* monoclinic hafnium oxide, vacancy on the oxygen sublattice complexed with a lanthanum-for-hafnium substitution, charge -2, spin 1/2, on the O site with 3 Hf at a mean 2.08 Å, about C1 symmetry, nucleus: Hf with 7 O at 2.05 to 2.24 Å, 3.53 Å from the atom with the most spin: DD-PBE0 on HSE06 geometries spin density integrated over the atom's Voronoi cell 0.007 electrons
* silicon, scandium interstitial, charge +2, spin 1/2, about C3v symmetry, nucleus: Si with 4 Si at 2.35 to 2.47 Å and 1 Sc at 2.77 Å, 2.77 Å from the atom with the most spin, mean of 3 alike: r²SCAN on HSE06 geometries spin density integrated over the atom's Voronoi cell 0.025 electrons
* 4H-SiC (P63mc), Al on Si's site next to a vacancy of C, 4H polytype, charge 0, spin 1/2, on the hexagonal site of C and the quasi-cubic site of Si, about Cs symmetry, nucleus: Si with 4 C at 1.88 to 1.89 Å, 6.27 Å from the atom with the most spin, mean of 2 alike: DFT-HSE06 spin density integrated over the atom's Voronoi cell 0.010 electrons, local s-channel spin population (PAW-sphere projection) 0.002 electrons, p-orbital spin population in the atom's PAW sphere 0.003 electrons, atomic d spin population ρ_d (PAW sphere) 0.002 electrons
* zinc-blende Si0.5Ge0.5, copper-for-silicon substitution, an ordered alloy, charge -2, spin 1/2, about Cs symmetry, nucleus: Si with 4 Ge at 2.41 Å, 2.41 Å from the atom with the most spin, mean of 2 alike: DFT-HSE06 spin density integrated over the atom's Voronoi cell 0.033 electrons, local s-channel spin population (PAW-sphere projection) 0.002 electrons, p-orbital spin population in the atom's PAW sphere 0.008 electrons, atomic d spin population ρ_d (PAW sphere) 0.002 electrons
* HfSiO4 (I41/amd), P on Si's site, charge 0, spin 1/2, about C2 symmetry, nucleus: Hf with 8 O at 2.11 to 2.30 Å, 3.01 Å from the atom with the most spin, mean of 2 alike: DD-PBE0 on HSE06 geometries (remark: this charge is never the stable one) spin density integrated over the atom's Voronoi cell 0.006 electrons
* β-silicon nitride, oxygen interstitial complexed with an aluminum-for-silicon substitution, charge +1, spin 1, about C1 symmetry, nucleus: O with 1 N at 1.45 Å and 1 Al at 1.92 Å, part of the defect, 3.63 Å from the atom with the most spin: r²SCAN on HSE06 geometries spin density integrated over the atom's Voronoi cell 0.367 electrons
* sinoite (disilicon dinitride oxide), vacancy on the nitrogen sublattice, charge -2, spin 1/2, about C1 symmetry, nucleus: Si with 1 O at 1.68 Å, 2 N at 1.78 to 1.82 Å and 1 Si at 2.36 Å, 2.36 Å from the atom with the most spin: DFT-HSE06 spin density integrated over the atom's Voronoi cell 0.138 electrons, local s-channel spin population (PAW-sphere projection) 0.004 electrons, p-orbital spin population in the atom's PAW sphere 0.016 electrons, atomic d spin population ρ_d (PAW sphere) 0.014 electrons
* zircon-type ZrSiO4, vacancy on the zirconium sublattice, charge +1, spin 1/2, about C1 symmetry, nucleus: Si with 4 O at 1.62 to 1.63 Å, 3.47 Å from the atom with the most spin: r²SCAN on HSE06 geometries (remark: the state is in doubt) spin density integrated over the atom's Voronoi cell 0.000 electrons
* ordered Hf0.5Zr0.5O2 (Pc), oxygen self-interstitial, polar orthorhombic phase, Hf and Zr in alternate (001) planes, charge +1, spin 1/2, about C1 symmetry, nucleus: Hf with 7 O at 2.04 to 2.22 Å, 2.14 Å from the atom with the most spin: DFT-HSE06 (remark: this charge is never the stable one) spin density integrated over the atom's Voronoi cell -0.003 electrons, atomic d spin population ρ_d (PAW sphere) -0.004 electrons
* indium phosphide, phosphorus self-interstitial, charge 0, spin 1/2, about Cs symmetry, nucleus: In with 4 P at 2.45 to 2.60 Å, 2.45 Å from the atom with the most spin: r²SCAN on HSE06 geometries spin density integrated over the atom's Voronoi cell 0.005 electrons
* α-quartz silica, copper interstitial complexed with a nitrogen-for-oxygen substitution, charge +2, spin 1, about C1 symmetry, nucleus: Si with 3 O at 1.57 to 1.64 Å and 1 N at 1.77 Å, 1.77 Å from the atom with the most spin, mean of 2 alike: DFT-HSE06 spin density integrated over the atom's Voronoi cell -0.001 electrons, local s-channel spin population (PAW-sphere projection) -0.004 electrons, p-orbital spin population in the atom's PAW sphere -0.007 electrons, atomic d spin population ρ_d (PAW sphere) 0.001 electrons
* monoclinic ZrO2 (P21/c), N on O's site next to interstitial H, charge +1, spin 1/2, on the O site with 3 Zr at a mean 2.09 Å, about C1 symmetry, nucleus: Zr with 6 O at 2.10 to 2.22 Å, 1 N at 2.22 Å and 1 H at 2.38 Å, 2.22 Å from the atom with the most spin: r²SCAN on HSE06 geometries (remark: this charge is never the stable one) spin density integrated over the atom's Voronoi cell -0.005 electrons